Computed values

gas-phase dissociative electron attachment e⁻ + SbMe2(OiPr) → SbMe2⁻ + OiPr by r2SCAN-D4//ωB97X-D3(BJ) (remark: not checked against measurements) => thermochemical threshold at 0 K 2.09 eV
the gas-phase dissociative electron attachment e⁻ + GaCl2(hmds) → GaCl(hmds)⁻ + Cl, hmds: bis(trimethylsilyl)amido by r2SCAN-D4//ωB97X-D3(BJ) (remark: not checked against measurements) => thermochemical threshold at 0 K 1.78 eV
the gas-phase ion-pair formation e⁻ + SbH2(NEt2) → SbH(NEt2)⁺ + H⁻ + e⁻ by B2GP-PLYP-D3(BJ)//ωB97X-D3(BJ) (remark: not checked against measurements) => thermochemical threshold at 0 K 8.47 eV
the gas-phase dissociative ionization e⁻ + SnMe2(OMe)2 → SnMe2(OMe)⁺ + OCH3 + 2 e⁻ by CCSD(T)//ωB97X-D3(BJ) (remark: not checked against measurements) => thermochemical threshold at 0 K 10.12 eV
gas-phase dissociative ionization e⁻ + MgCp(OtBu) → MgCp⁺ + OtBu + 2 e⁻ by ωB97M-V//ωB97X-D3(BJ) (remark: not checked against measurements) => thermochemical threshold at 0 K 10.65 eV
gas-phase ion-pair formation e⁻ + InCl(NMe2)2 → InCl(NMe2)⁻ + NMe2⁺ (rearranged) + e⁻ by r2SCAN-D4//ωB97X-D3(BJ) (remark: not checked against measurements) => thermochemical threshold at 0 K 5.42 eV
the gas-phase dissociative electron attachment e⁻ + VH(OEt)3 → VH(OEt)2 + OEt⁻ by r2SCAN-D4//ωB97X-D3(BJ) (remark: not checked against measurements) => thermochemical threshold at 0 K 2.01 eV
gas-phase dissociative electron attachment e⁻ + ScH(OiPr)2 → Sc(OiPr)2⁻ + H by B2GP-PLYP-D3(BJ)//ωB97X-D3(BJ) (remark: not checked against measurements) => thermochemical threshold at 0 K 2.36 eV